Compound  Space group  Case  Method  Result
perovskite lanthanum rhodate  -  species: H2O  r2SCAN+rVV10  energy given off on taking up H2O 0.95 eV per molecule; mass that the first step takes up as H2O 12.4 %
SrCu2F6  Fmmm  -  r²SCAN  energy of formation -2.5 eV/atom